Calculated properties

Task: estimate the r2SCAN, quasi-harmonic to first order result for TiIrSi (space group Pnma).
Answer: average linear CTE at 300 K (r2SCAN) 7.5 ppm/°C, mean linear CTE (300–1000 K, r2SCAN) 8.2 ppm/°C, average Grüneisen parameter at 300 K (r2SCAN) 1.91 and r2SCAN thermal pressure coefficient at 300 K 4.93 MPa/K

Task: estimate the PBEsol result for Hf4BN2 (001) (space group Cmcm).
Answer: electron work function 3.70 eV

Task: estimate the r2SCAN+rVV10 result for NaLiTe (space group P4/nmm).
Answer: total magnetic moment per atom 0.00 μ_B/atom

Task: estimate the r2SCAN result for LiMgAlF6 (space group P321).
Answer: calculated density 3.19 g/cm3, decomposition energy ΔE_d (compound minus competing phases) -12 meV/atom and atomisation energy per atom 5.08 eV/atom

Q: What does HSE06+D3 give for tetradymite (Bi14Te13S8)?
A: The formation enthalpy is -0.31 eV/atom.

Q: What does band alignment (HSE06, as a correction to r2SCAN+rVV10) give for zinc-blende GeSi (110) (atoms: as cut, against: water)?
A: The energy difference E_C − E(H⁺/H₂) at pH 7 (HSE06, vacuum scale) is -0.21 eV, the depth of the valence band edge below the water oxidation level at pH 7 with the HSE06 hybrid functional is 0.07 eV and the lesser of the available HER and OER overpotentials in neutral water at the HSE06 level is -0.21 eV.

Q: What does RPA, on RPBE's structures give for the (130) surface of Rh2ZrSi (space group Cmcm)?
A: The H adsorption energy (RPA) is -0.61 eV.

Task: estimate the r2SCAN result for Na2UTiO6 (space group P2_1/c).
Answer: bulk modulus B_0 114 GPa

Task: estimate the HSE06 result for In2Al4O9 (space group P-3c1).
Answer: computed band gap 5.13 eV

Q: What does r2SCAN give for Mo3Mn3B8 (space group Pmm2)?
A: The calculated density is 7.21 g/cm3, the decomposition energy ΔE_d (compound minus competing phases) is 26 meV/atom, the atomisation energy per atom is 5.88 eV/atom and the N(E_F) is 0.34 per eV per atom.

Task: estimate the HSE06+D3 result for HfSe2Cl2 (space group C2/m).
Answer: total magnetic moment per atom 0.00 μ_B/atom

Q: What does r2SCAN give for Sr2LaAu3 (010) (space group Cmmm) (remark: on (010), N next to Sr, H to Au and Sr)?
A: The energy barrier for NH3 dissociation from the molecularly adsorbed state (r²SCAN) is 0.84 eV, the dissociative adsorption barrier of gas-phase NH3 (r2SCAN) is 0.15 eV, the final-state energy for NH3 dissociation onto adjacent sites (r2SCAN) is -1.18 eV and the r²SCAN transition state energy for dissociative chemisorption of NH3 is 0.151 eV.